DFT results

formula & space group & method & volume [Å³/atom] \\
\hline
NaTlGa₂Te₄ & I422, #97 & PET-MAD-S 1.6 (machine-learned potential) & 30.4 \\
Ga$_3$Al$_3$As$_2$N$_4$ & Cm & PET-OMAD-S (machine-learned potential) & 13.9 \\
Ti$_3$Co$_2$NiSi$_3$ & Amm2 & PET-OMat-S (machine-learned potential) & 13.0 \\
Na$_7$W & Pm$\bar{3}$ & DFT-PBE & 29.3 \\